Relaxed structures from a DFT study of Sc on Si's site at the Si core of the basal 90° Shockley partial in SiC (P63mc)

They can include metastable forms and reference structures, such as a clean host or a free molecule. Learned potentials proposed many of the starting structures, and made any amorphous part.

The defect in the dipole's cell (C448ScSi447, charge -1), relaxed in r2SCAN:
896
Lattice="19.5304 -20.1947 -1.4829 17.7455 20.1947 1.5496 0 0 12.3107" pbc="T T T"
C 7.011 -2.979 -0.085
Si 5.333 -2.254 -0.104
C 19.11 -17.97 -0.038
Si 20.905 -17.346 -0.037
C 20.988 -15.451 -0.012
C 15.695 -15.424 -0.017
Si 17.465 -14.802 -0.011
Si 22.778 -14.827 -0.004
C 17.502 -12.908 0.012
C 22.816 -12.922 0.023
Si 15.737 -12.277 0.012
Si 21.043 -12.287 0.02
Si 26.389 -12.314 0.046
C 10.431 -10.408 0.025
C 15.737 -10.396 0.032
C 21.053 -10.392 0.04
Si 13.962 -9.78 0.032
Si 19.272 -9.76 0.041
C 8.648 -7.95 0.003
Si 10.42 -7.357 0.036
C 31.813 -5.316 0.027
Si 6.935 -4.853 -0.034
Si 28.178 -4.569 0.038
C 33.737 -2.81 -0.009
C 28.168 -2.597 0.004
Si 31.967 -2.146 -0.024
C 26.399 -10.397 0.053
Si 24.619 -9.747 0.05
C 13.941 -7.9 0.051
C 19.25 -7.864 0.061
C 24.616 -7.832 0.066
C 29.973 -7.824 0.053
Si 15.696 -7.259 0.06
Si 21.022 -7.231 0.067
Si 26.399 -7.176 0.068
C 10.412 -5.507 0.061
C 15.644 -5.375 0.086
C 20.966 -5.342 0.09
C 26.384 -5.258 0.084
Si 12.139 -4.819 0.084
Si 17.392 -4.727 0.092
Si 22.736 -4.694 0.098
C 12.083 -2.934 0.133
C 17.276 -2.835 0.117
C 22.618 -2.805 0.129
Si 15.481 -2.218 0.126
Si 20.794 -2.184 0.122
Si 26.216 -2.058 0.135
C 20.573 -0.301 0.141
Si 18.768 0.325 0.131
Si 10.32 -2.407 0.156
C 15.252 -0.333 0.154
Si 13.426 0.279 0.198
Si 23.996 0.359 0.2
C 25.826 -0.195 0.305
C 9.896 -0.573 0.452
C 8.309 -0.558 1.1
C 29.632 -0.196 1.31
C 4.438 -2.875 1.446
Si 7.89 -2.392 1.441
Si 2.714 -2.214 1.449
C 2.933 -0.318 1.41
Si 4.76 0.292 1.364
Si 31.414 0.388 1.425
C 4.94 2.183 1.429
Si 6.779 2.767 1.438
Si 18.251 -17.333 1.503
C 23.66 -15.472 1.531
C 18.334 -15.441 1.525
Si 14.836 -14.777 1.526
Si 20.113 -14.812 1.53
C 14.861 -12.893 1.548
Si 13.092 -12.274 1.549
Si 7.767 -7.351 1.536
C 7.779 -5.494 1.52
C 31.002 -2.759 1.53
Si 34.671 -2.184 1.523
Si 29.209 -2.046 1.503
C 34.885 -0.291 1.486
Si 36.686 0.333 1.498
C 31.598 2.276 1.493
Si 33.366 2.882 1.507
Si 28.181 3.007 1.548
C 6.821 4.676 1.494
C 28.179 4.865 1.537
Si 29.946 5.446 1.537
Si 10.429 10.44 1.545
C 15.799 12.31 1.53
C 21.098 12.287 1.533
Si 17.584 12.932 1.527
Si 22.871 12.886 1.533
Si 12.241 12.977 1.529
C 17.645 14.825 1.505
C 22.908 14.765 1.51
Si 14.099 15.487 1.502
Si 19.435 15.452 1.5
C 19.556 17.35 1.468
Si 17.812 17.996 1.468
C 20.154 -12.913 1.555
C 25.489 -12.946 1.577
Si 18.385 -12.283 1.555
Si 23.714 -12.295 1.567
C 13.089 -10.405 1.567
C 18.389 -10.394 1.575
C 23.726 -10.39 1.584
Si 11.313 -9.805 1.565
Si 16.614 -9.765 1.575
Si 21.942 -9.755 1.584
Si 27.291 -9.746 1.595
C 11.303 -7.942 1.577
C 16.588 -7.875 1.596
C 21.928 -7.852 1.603
C 27.296 -7.819 1.603
Si 13.054 -7.298 1.592
Si 18.352 -7.243 1.603
Si 23.707 -7.209 1.609
Si 29.079 -7.168 1.591
C 13.019 -5.423 1.619
C 18.294 -5.355 1.626
C 23.664 -5.313 1.63
C 29.093 -5.235 1.578
Si 9.542 -4.917 1.601
Si 14.752 -4.752 1.629
Si 20.053 -4.713 1.633
Si 30.924 -4.657 1.564
Si 25.445 -4.643 1.633
C 10.508 2.085 1.648
Si 12.302 2.769 1.648
Si 17.695 2.837 1.643
Si 22.955 2.861 1.65
C 12.235 4.673 1.605
C 17.61 4.727 1.613
C 22.917 4.759 1.61
Si 8.627 5.288 1.561
Si 14.019 5.332 1.604
Si 19.378 5.364 1.608
Si 24.664 5.448 1.586
C 8.636 7.219 1.556
C 13.99 7.24 1.579
C 19.336 7.259 1.583
C 24.631 7.325 1.592
C 29.958 7.319 1.558
Si 12.203 7.865 1.57
Si 17.558 7.88 1.578
Si 22.866 7.9 1.581
Si 28.184 7.927 1.56
C 12.205 9.779 1.551
C 17.548 9.772 1.557
C 22.851 9.774 1.561
Si 15.776 10.408 1.551
Si 21.087 10.399 1.555
Si 26.396 10.379 1.562
C 9.557 -3.086 1.666
C 14.65 -2.859 1.662
C 19.932 -2.821 1.658
C 25.349 -2.745 1.672
Si 12.867 -2.26 1.681
Si 18.125 -2.2 1.657
Si 23.481 -2.163 1.678
C 17.916 -0.315 1.672
C 23.205 -0.301 1.738
Si 16.104 0.31 1.683
Si 21.412 0.344 1.689
C 15.931 2.202 1.651
C 21.205 2.233 1.673
C 12.575 -0.377 1.764
C 26.526 2.32 1.823
Si 10.704 0.185 1.892
Si 26.639 0.518 1.93
Si 7.492 0.206 2.747
Si 28.848 0.532 2.83
C 5.62 -0.36 2.874
C 19.112 -17.97 3.039
Si 20.906 -17.346 3.04
Si 6.935 -4.853 3.044
C 7.011 -2.979 2.993
Si 5.333 -2.254 2.973
C 32.245 -0.263 2.977
Si 2.075 0.321 2.957
Si 34.04 0.35 3.02
C 7.685 2.105 2.967
C 2.246 2.213 2.98
C 34.215 2.24 3.044
Si 4.058 2.826 2.975
Si 30.788 2.938 3.049
Si 5.931 5.333 3.034
C 14.976 14.841 3.044
C 20.289 14.809 3.044
Si 22.07 15.422 3.04
Si 16.779 15.466 3.039
C 16.897 17.364 3.013
C 20.988 -15.451 3.065
C 15.697 -15.424 3.061
Si 17.467 -14.801 3.067
Si 22.779 -14.827 3.073
C 17.503 -12.908 3.09
C 22.817 -12.922 3.1
Si 15.738 -12.277 3.09
Si 21.043 -12.287 3.098
Si 26.389 -12.314 3.124
C 10.43 -10.414 3.1
C 15.738 -10.396 3.11
C 21.053 -10.392 3.118
C 26.399 -10.397 3.13
Si 13.963 -9.78 3.109
Si 19.272 -9.76 3.118
Si 24.619 -9.748 3.128
C 8.649 -7.948 3.082
C 13.942 -7.9 3.128
C 19.25 -7.865 3.138
C 24.616 -7.833 3.144
C 29.973 -7.825 3.13
Si 10.421 -7.356 3.114
Si 15.696 -7.259 3.138
Si 21.021 -7.232 3.145
Si 26.399 -7.176 3.145
C 10.412 -5.506 3.139
C 31.814 -5.318 3.105
Si 28.18 -4.573 3.117
C 33.739 -2.812 3.069
C 28.171 -2.604 3.085
Si 31.969 -2.148 3.055
C 29.049 2.381 3.055
Si 9.544 2.692 3.139
C 9.527 4.626 3.119
C 14.932 4.711 3.15
C 25.54 4.83 3.133
C 30.819 4.815 3.07
Si 11.319 5.297 3.134
Si 16.707 5.354 3.146
Si 22.029 5.379 3.142
Si 27.295 5.461 3.084
C 11.309 7.221 3.111
C 16.668 7.253 3.121
C 21.99 7.269 3.122
C 27.293 7.328 3.095
Si 9.53 7.867 3.095
Si 14.884 7.874 3.115
Si 20.218 7.883 3.119
Si 25.516 7.918 3.113
C 9.536 9.789 3.084
C 14.881 9.773 3.093
C 20.205 9.769 3.098
C 25.513 9.781 3.107
Si 13.104 10.418 3.087
Si 18.437 10.404 3.092
Si 23.738 10.387 3.097
C 13.126 12.329 3.07
C 18.456 12.301 3.069
C 23.739 12.262 3.078
Si 14.919 12.946 3.065
Si 20.234 12.919 3.067
C 15.644 -5.375 3.163
C 20.965 -5.342 3.167
C 26.383 -5.258 3.161
Si 12.139 -4.819 3.162
Si 17.391 -4.727 3.169
Si 22.735 -4.697 3.177
C 12.083 -2.933 3.21
C 17.275 -2.835 3.194
C 22.615 -2.809 3.211
Si 10.32 -2.407 3.233
Si 15.481 -2.218 3.203
Si 20.79 -2.187 3.201
Si 26.219 -2.081 3.222
C 15.252 -0.333 3.231
C 20.567 -0.306 3.223
Si 18.764 0.324 3.212
C 13.241 2.171 3.2
C 18.584 2.215 3.193
C 23.859 2.254 3.198
Si 15.015 2.818 3.185
Si 20.335 2.853 3.193
Si 25.576 2.958 3.204
C 20.267 4.741 3.155
Si 13.425 0.279 3.276
Si 24.042 0.364 3.277
C 25.83 -0.242 3.401
C 9.896 -0.573 3.53
C 8.308 -0.558 4.178
C 29.644 -0.204 4.396
Si 4.76 0.292 4.441
C 4.437 -2.875 4.524
Si 7.89 -2.391 4.519
Si 2.714 -2.214 4.527
C 2.933 -0.318 4.487
Si 31.424 0.384 4.507
C 4.94 2.184 4.506
Si 6.779 2.767 4.516
C 19.556 17.35 4.546
Si 17.812 17.996 4.546
C 18.01 19.892 4.519
Si 18.256 -17.333 4.581
C 23.659 -15.471 4.608
C 18.335 -15.441 4.602
Si 14.836 -14.777 4.603
Si 20.114 -14.812 4.608
C 14.86 -12.893 4.625
C 20.154 -12.913 4.632
Si 13.091 -12.274 4.626
Si 18.385 -12.283 4.632
Si 23.713 -12.295 4.645
C 13.089 -10.405 4.643
Si 11.313 -9.807 4.641
Si 7.767 -7.349 4.614
C 7.779 -5.493 4.597
Si 30.926 -4.66 4.642
C 31.005 -2.763 4.608
Si 34.672 -2.185 4.601
Si 29.214 -2.052 4.583
C 34.886 -0.291 4.564
Si 36.687 0.334 4.576
C 31.61 2.273 4.578
Si 33.374 2.881 4.589
Si 28.169 3.011 4.598
C 6.821 4.676 4.572
C 28.179 4.865 4.613
Si 8.627 5.288 4.639
Si 29.948 5.447 4.612
C 8.636 7.219 4.633
C 29.955 7.319 4.634
Si 12.203 7.865 4.648
Si 28.178 7.919 4.635
C 12.205 9.779 4.629
C 17.548 9.772 4.635
C 22.855 9.768 4.639
Si 10.429 10.44 4.622
Si 15.775 10.408 4.629
Si 21.088 10.397 4.632
Si 26.398 10.382 4.642
C 15.799 12.311 4.608
C 21.099 12.285 4.61
Si 17.584 12.932 4.604
Si 22.871 12.887 4.611
Si 12.242 12.976 4.606
C 17.645 14.825 4.582
C 22.908 14.765 4.588
Si 14.099 15.486 4.58
Si 19.435 15.452 4.577
C 25.489 -12.946 4.655
C 18.39 -10.394 4.652
C 23.726 -10.391 4.662
Si 16.614 -9.765 4.653
Si 21.942 -9.756 4.661
Si 27.291 -9.747 4.673
C 11.303 -7.944 4.653
C 16.588 -7.875 4.673
C 21.927 -7.853 4.681
C 27.296 -7.821 4.68
Si 13.054 -7.298 4.669
Si 18.351 -7.243 4.68
Si 23.706 -7.212 4.687
Si 29.079 -7.169 4.669
C 13.019 -5.424 4.697
C 18.293 -5.356 4.704
C 23.663 -5.317 4.708
C 29.094 -5.238 4.657
Si 9.542 -4.917 4.678
Si 14.752 -4.752 4.707
Si 20.052 -4.714 4.711
Si 25.443 -4.65 4.713
C 9.557 -3.086 4.744
C 14.65 -2.859 4.74
C 19.929 -2.823 4.736
Si 18.123 -2.201 4.736
C 10.507 2.085 4.726
C 15.927 2.202 4.731
C 21.238 2.23 4.73
C 26.43 2.388 4.745
Si 12.3 2.769 4.725
Si 17.69 2.838 4.723
Si 22.981 2.874 4.725
C 12.234 4.673 4.682
C 17.608 4.728 4.691
C 22.916 4.761 4.688
Si 14.018 5.332 4.682
Si 19.376 5.367 4.687
Si 24.662 5.43 4.668
C 13.989 7.24 4.657
C 19.334 7.261 4.662
C 24.64 7.304 4.654
Si 17.556 7.881 4.657
Si 22.867 7.893 4.655
C 25.346 -2.758 4.754
Si 12.867 -2.26 4.759
Si 23.483 -2.159 4.751
C 12.575 -0.377 4.841
C 17.913 -0.317 4.751
C 23.213 -0.283 4.805
Si 16.102 0.309 4.762
Si 21.414 0.338 4.764
Si 10.704 0.185 4.969
Si 26.625 0.543 4.967
Si 7.492 0.206 5.825
Si 28.841 0.547 5.885
C 5.62 -0.36 5.952
Si 2.075 0.321 6.035
C 7.685 2.105 6.045
C 19.112 -17.969 6.119
Si 20.906 -17.345 6.119
C 20.988 -15.451 6.144
C 15.698 -15.423 6.137
Si 17.468 -14.801 6.144
Si 6.935 -4.853 6.122
C 7.011 -2.979 6.07
C 33.74 -2.812 6.147
Si 5.333 -2.254 6.051
Si 31.971 -2.149 6.133
C 32.25 -0.265 6.058
Si 34.044 0.349 6.1
C 2.245 2.213 6.058
C 34.224 2.239 6.122
C 29.023 2.393 6.112
Si 4.058 2.826 6.053
Si 30.779 2.942 6.117
C 30.818 4.817 6.146
Si 5.931 5.332 6.112
C 13.126 12.329 6.148
C 18.457 12.3 6.147
Si 14.919 12.945 6.143
Si 20.234 12.918 6.145
C 14.977 14.841 6.122
C 20.289 14.808 6.121
Si 22.07 15.422 6.117
Si 16.779 15.466 6.117
C 16.898 17.363 6.091
Si 22.779 -14.827 6.151
C 17.503 -12.907 6.167
C 22.817 -12.922 6.178
Si 15.739 -12.275 6.167
Si 21.043 -12.287 6.176
Si 26.39 -12.314 6.202
C 10.43 -10.414 6.176
C 15.738 -10.396 6.187
C 21.053 -10.392 6.196
C 26.399 -10.398 6.208
Si 13.963 -9.779 6.186
Si 19.272 -9.76 6.196
Si 24.619 -9.749 6.206
C 8.649 -7.947 6.158
C 13.942 -7.9 6.205
C 19.249 -7.865 6.216
C 24.616 -7.835 6.222
C 29.973 -7.826 6.208
Si 10.421 -7.355 6.191
Si 15.696 -7.259 6.215
Si 21.021 -7.232 6.223
Si 26.4 -7.18 6.223
C 10.412 -5.506 6.216
C 15.643 -5.375 6.241
C 20.965 -5.342 6.245
C 26.384 -5.263 6.238
C 31.814 -5.318 6.184
Si 12.139 -4.819 6.239
Si 17.391 -4.728 6.247
Si 28.18 -4.575 6.194
C 28.171 -2.606 6.16
Si 9.543 2.692 6.217
C 9.527 4.626 6.196
C 14.93 4.711 6.227
C 20.27 4.739 6.23
C 25.541 4.835 6.21
Si 11.319 5.297 6.211
Si 16.705 5.355 6.223
Si 22.029 5.38 6.223
Si 27.299 5.463 6.163
C 11.31 7.221 6.189
C 16.667 7.254 6.199
C 21.992 7.268 6.198
C 27.294 7.327 6.174
Si 9.53 7.866 6.173
Si 14.883 7.874 6.193
Si 20.218 7.883 6.196
Si 25.518 7.911 6.187
C 9.537 9.788 6.162
C 14.88 9.773 6.171
C 20.206 9.769 6.175
C 25.512 9.775 6.181
Si 13.104 10.418 6.165
Si 18.438 10.404 6.169
Si 23.738 10.385 6.175
C 23.739 12.261 6.155
Si 22.735 -4.696 6.253
C 12.083 -2.933 6.288
C 17.274 -2.836 6.272
C 22.615 -2.805 6.283
Si 10.32 -2.407 6.311
Si 15.48 -2.219 6.281
Si 20.789 -2.188 6.277
Si 26.221 -2.077 6.292
C 15.25 -0.334 6.309
C 20.569 -0.306 6.297
Si 18.765 0.323 6.287
C 13.238 2.171 6.277
C 18.596 2.216 6.263
C 23.861 2.259 6.272
Si 15.011 2.819 6.262
Si 20.352 2.851 6.26
Si 25.569 2.971 6.251
Si 13.425 0.278 6.354
Si 24.048 0.369 6.355
C 25.846 -0.225 6.464
C 9.896 -0.573 6.607
C 8.309 -0.558 7.256
C 29.625 -0.195 7.462
Si 4.76 0.292 7.519
C 4.438 -2.875 7.602
Si 7.89 -2.392 7.596
Si 2.714 -2.214 7.605
C 2.933 -0.318 7.565
C 34.887 -0.291 7.644
Si 31.416 0.387 7.579
C 4.94 2.184 7.584
C 31.614 2.275 7.641
Si 6.779 2.767 7.593
C 6.821 4.676 7.65
C 19.556 17.35 7.623
Si 17.812 17.996 7.624
C 18.01 19.892 7.597
Si 18.251 -17.332 7.66
C 23.659 -15.471 7.686
C 18.334 -15.441 7.68
Si 14.839 -14.773 7.68
Si 20.113 -14.812 7.686
C 14.863 -12.89 7.702
C 20.154 -12.913 7.71
C 25.489 -12.946 7.733
Si 13.094 -12.272 7.703
Si 18.385 -12.283 7.71
Si 23.713 -12.295 7.723
C 13.09 -10.404 7.72
C 18.389 -10.394 7.73
C 23.725 -10.391 7.74
Si 11.314 -9.804 7.717
Si 16.613 -9.765 7.731
Si 21.942 -9.756 7.739
C 11.303 -7.941 7.729
Si 7.767 -7.351 7.692
Si 13.054 -7.298 7.746
Si 29.079 -7.169 7.746
C 7.779 -5.493 7.675
C 29.093 -5.238 7.734
Si 30.925 -4.658 7.719
C 31.002 -2.759 7.685
Si 34.672 -2.184 7.68
Si 29.209 -2.047 7.658
Si 36.688 0.334 7.654
Si 33.377 2.882 7.659
Si 28.176 3.02 7.668
C 28.181 4.871 7.69
Si 8.627 5.287 7.717
Si 29.95 5.45 7.69
C 8.636 7.219 7.711
C 13.989 7.24 7.735
C 19.334 7.26 7.737
C 24.641 7.304 7.728
C 29.956 7.321 7.711
Si 12.203 7.865 7.726
Si 17.556 7.881 7.734
Si 22.867 7.893 7.733
Si 28.178 7.919 7.715
C 12.205 9.779 7.707
C 17.548 9.772 7.712
C 22.855 9.768 7.716
Si 10.429 10.439 7.7
Si 15.775 10.408 7.706
Si 21.088 10.397 7.711
Si 26.398 10.383 7.718
C 15.799 12.311 7.685
C 21.099 12.285 7.688
Si 17.584 12.932 7.682
Si 22.871 12.887 7.689
Si 12.242 12.976 7.685
C 17.645 14.825 7.66
C 22.908 14.765 7.665
Si 14.1 15.486 7.658
Si 19.435 15.452 7.655
Si 27.291 -9.747 7.751
C 16.588 -7.875 7.751
C 21.927 -7.854 7.758
C 27.296 -7.821 7.759
Si 18.351 -7.243 7.758
Si 23.706 -7.213 7.763
C 13.019 -5.423 7.774
C 18.293 -5.356 7.782
C 23.663 -5.318 7.784
Si 9.542 -4.917 7.756
Si 14.752 -4.752 7.785
Si 20.052 -4.715 7.788
Si 25.443 -4.652 7.786
C 9.557 -3.086 7.821
C 14.65 -2.859 7.818
C 19.93 -2.824 7.813
C 25.345 -2.761 7.821
Si 12.867 -2.26 7.837
Si 18.123 -2.202 7.812
Si 23.483 -2.16 7.825
C 17.913 -0.317 7.826
Si 16.102 0.309 7.838
Si 21.414 0.338 7.839
C 10.507 2.085 7.804
C 15.928 2.202 7.804
C 21.241 2.23 7.802
C 26.435 2.391 7.759
Si 12.3 2.769 7.803
Si 17.69 2.838 7.794
Si 22.985 2.874 7.806
C 12.234 4.673 7.76
C 17.608 4.728 7.766
C 22.918 4.761 7.766
Si 14.018 5.332 7.76
Si 19.375 5.367 7.762
Si 24.664 5.43 7.75
C 12.575 -0.377 7.92
C 23.213 -0.284 7.876
Si 10.704 0.185 8.047
Si 26.622 0.55 8.05
Si 7.492 0.206 8.903
C 5.62 -0.36 9.03
Si 28.837 0.568 8.961
C 7.011 -2.979 9.148
Si 5.333 -2.254 9.129
C 32.243 -0.261 9.133
Si 2.075 0.321 9.113
C 7.685 2.105 9.123
C 2.246 2.213 9.136
Si 4.058 2.826 9.131
C 19.11 -17.97 9.196
Si 20.905 -17.346 9.197
C 20.988 -15.451 9.221
C 15.695 -15.423 9.216
Si 17.466 -14.801 9.223
Si 22.778 -14.827 9.229
C 17.503 -12.907 9.245
Si 15.738 -12.276 9.246
C 8.648 -7.949 9.237
Si 6.935 -4.853 9.199
C 33.738 -2.81 9.225
C 28.168 -2.605 9.234
Si 31.968 -2.146 9.21
Si 34.039 0.35 9.176
C 34.215 2.24 9.201
C 29.064 2.409 9.163
Si 30.798 2.95 9.181
C 30.825 4.824 9.221
Si 5.931 5.332 9.19
Si 27.3 5.464 9.244
C 9.537 9.788 9.24
C 14.881 9.773 9.249
Si 13.104 10.418 9.243
Si 18.437 10.404 9.247
C 13.126 12.329 9.226
C 18.456 12.301 9.225
C 23.739 12.262 9.233
Si 14.919 12.946 9.221
Si 20.234 12.919 9.222
C 14.977 14.841 9.201
C 20.289 14.809 9.199
Si 22.07 15.422 9.195
Si 16.779 15.466 9.195
C 16.898 17.363 9.169
C 22.816 -12.922 9.256
Si 21.043 -12.287 9.254
Si 26.389 -12.314 9.28
C 10.432 -10.407 9.251
C 15.737 -10.396 9.265
C 21.053 -10.392 9.274
C 26.399 -10.397 9.286
Si 13.962 -9.78 9.264
Si 19.272 -9.761 9.274
Si 24.619 -9.748 9.283
C 13.941 -7.9 9.283
C 19.249 -7.865 9.294
C 24.615 -7.833 9.299
C 29.973 -7.825 9.286
Si 10.42 -7.357 9.269
Si 15.696 -7.259 9.293
Si 21.021 -7.232 9.3
Si 26.399 -7.177 9.301
C 10.412 -5.507 9.294
C 15.644 -5.375 9.319
C 20.965 -5.343 9.322
C 26.383 -5.259 9.316
C 31.813 -5.316 9.261
Si 12.139 -4.819 9.317
Si 17.391 -4.727 9.325
Si 22.735 -4.697 9.328
Si 28.179 -4.573 9.271
C 18.586 2.215 9.333
C 23.868 2.253 9.349
Si 9.543 2.692 9.295
Si 15.015 2.818 9.34
Si 20.337 2.852 9.327
Si 25.588 2.957 9.296
C 9.527 4.626 9.274
C 14.931 4.711 9.305
C 20.267 4.74 9.303
C 25.546 4.83 9.286
Si 11.319 5.297 9.289
Si 16.707 5.354 9.301
Si 22.028 5.379 9.302
C 11.309 7.221 9.267
C 16.668 7.253 9.276
C 21.989 7.269 9.274
C 27.294 7.33 9.253
Si 9.531 7.866 9.251
Si 14.884 7.874 9.27
Si 20.217 7.883 9.273
Si 25.517 7.921 9.26
C 20.205 9.769 9.253
C 25.513 9.783 9.255
Si 23.738 10.387 9.252
C 12.083 -2.934 9.366
C 17.275 -2.835 9.35
C 22.615 -2.809 9.356
Si 10.32 -2.407 9.389
Si 15.481 -2.218 9.359
Si 20.791 -2.187 9.354
Si 26.214 -2.088 9.36
C 15.251 -0.333 9.387
C 20.568 -0.306 9.372
Si 13.426 0.279 9.432
Si 18.765 0.324 9.362
Si 24.046 0.359 9.431
C 13.24 2.171 9.355
C 25.83 -0.256 9.523
C 9.896 -0.573 9.685
C 8.309 -0.558 10.333
C 29.623 -0.188 10.535
C 2.933 -0.318 10.643
Si 4.76 0.292 10.597
Si 18.25 -17.333 10.737
C 4.438 -2.875 10.68
Si 7.89 -2.392 10.674
Si 2.714 -2.214 10.682
Si 29.205 -2.042 10.732
C 34.885 -0.291 10.72
Si 36.686 0.334 10.731
Si 31.411 0.392 10.656
C 4.94 2.183 10.662
C 26.559 2.283 10.662
C 31.597 2.279 10.726
Si 6.779 2.767 10.671
Si 33.367 2.883 10.742
Si 28.201 3.01 10.719
C 6.821 4.676 10.727
C 17.645 14.825 10.738
C 22.908 14.765 10.743
Si 14.099 15.487 10.736
Si 19.435 15.452 10.732
C 19.556 17.35 10.701
Si 17.812 17.996 10.702
C 18.011 19.892 10.675
C 23.659 -15.472 10.764
C 18.333 -15.441 10.758
Si 14.834 -14.778 10.759
Si 20.113 -14.812 10.764
C 14.86 -12.893 10.78
C 20.154 -12.913 10.788
C 25.489 -12.946 10.811
Si 13.092 -12.274 10.782
Si 18.384 -12.283 10.788
Si 23.713 -12.295 10.801
C 13.089 -10.405 10.799
C 18.389 -10.394 10.808
C 23.726 -10.39 10.818
Si 11.312 -9.806 10.797
Si 16.613 -9.765 10.808
Si 21.942 -9.755 10.817
Si 27.291 -9.746 10.829
C 11.303 -7.943 10.808
C 16.588 -7.875 10.829
C 21.927 -7.853 10.836
C 27.296 -7.819 10.836
Si 7.767 -7.351 10.769
Si 13.053 -7.298 10.824
Si 18.351 -7.243 10.836
Si 23.706 -7.21 10.841
Si 29.079 -7.168 10.824
C 7.779 -5.493 10.753
C 29.092 -5.235 10.812
Si 9.542 -4.918 10.834
Si 30.923 -4.656 10.797
C 30.999 -2.756 10.762
Si 34.671 -2.184 10.757
C 12.235 4.673 10.838
C 17.61 4.727 10.845
C 22.917 4.759 10.841
C 28.186 4.868 10.767
Si 8.627 5.288 10.794
Si 14.019 5.332 10.837
Si 19.378 5.364 10.841
Si 24.663 5.454 10.824
Si 29.95 5.45 10.766
C 8.636 7.219 10.789
C 13.99 7.24 10.812
C 19.336 7.259 10.816
C 24.63 7.329 10.787
C 29.96 7.322 10.787
Si 12.203 7.865 10.803
Si 17.558 7.88 10.812
Si 22.865 7.902 10.806
Si 28.185 7.929 10.791
C 12.205 9.779 10.784
C 17.548 9.772 10.79
C 22.851 9.775 10.793
Si 10.429 10.44 10.778
Si 15.776 10.408 10.784
Si 21.087 10.4 10.788
Si 26.397 10.379 10.798
C 15.799 12.31 10.763
C 21.097 12.287 10.766
Si 17.584 12.932 10.76
Si 22.871 12.887 10.767
Si 12.241 12.977 10.762
C 13.019 -5.424 10.852
C 18.294 -5.355 10.859
C 23.663 -5.314 10.862
Si 14.752 -4.752 10.862
Si 20.053 -4.713 10.866
Si 25.444 -4.646 10.868
C 9.557 -3.086 10.899
C 14.65 -2.859 10.895
C 19.932 -2.821 10.891
C 25.348 -2.752 10.906
Si 12.867 -2.26 10.915
Si 18.125 -2.2 10.89
Si 23.482 -2.165 10.899
C 17.916 -0.316 10.904
C 23.207 -0.303 10.943
Si 16.104 0.31 10.916
Si 21.415 0.343 10.914
C 10.508 2.085 10.881
C 15.931 2.202 10.884
C 21.209 2.232 10.858
Si 12.302 2.769 10.881
Si 17.695 2.837 10.873
Si 22.957 2.861 10.88
C 12.575 -0.377 10.997
Si 10.704 0.185 11.125
Si 26.639 0.515 11.089
Si 7.492 0.206 11.98
Si 28.828 0.542 12.05
C 5.62 -0.36 12.108
C 32.242 -0.26 12.209
Si 2.075 0.321 12.19
C 7.685 2.105 12.201
C 2.245 2.213 12.213
Si 4.058 2.826 12.209
C 16.897 17.364 12.246
Si 34.038 0.35 12.253
C 34.215 2.24 12.278
C 29.01 2.391 12.27
Si 30.768 2.942 12.274
C 30.816 4.817 12.302
Si 5.931 5.333 12.267
Si 27.3 5.487 12.317
C 11.309 7.221 12.344
C 27.318 7.353 12.329
Si 9.53 7.867 12.328
Si 14.884 7.873 12.348
Si 25.52 7.895 12.341
C 9.536 9.789 12.317
C 14.881 9.773 12.326
C 20.205 9.769 12.331
C 25.511 9.77 12.336
Si 13.104 10.418 12.32
Si 18.437 10.404 12.325
Si 23.739 10.385 12.33
C 13.126 12.329 12.303
C 18.456 12.301 12.302
C 23.739 12.261 12.311
Si 14.919 12.946 12.299
Si 20.233 12.92 12.3
C 14.976 14.842 12.278
C 20.289 14.809 12.277
Si 22.07 15.422 12.273
Si 16.779 15.466 12.273
C 13.241 2.171 12.432
C 18.593 2.216 12.418
C 23.647 2.158 12.428
Si 9.544 2.692 12.372
Si 15.015 2.818 12.418
Si 20.349 2.849 12.415
Sc 25.586 2.913 12.392
C 9.527 4.626 12.352
C 14.932 4.711 12.382
C 20.271 4.739 12.384
C 25.544 5.016 12.355
Si 11.319 5.297 12.367
Si 16.708 5.353 12.379
Si 22.033 5.379 12.377
C 16.668 7.253 12.354
C 21.995 7.271 12.353
Si 20.221 7.883 12.351
C 18.01 19.892 13.752
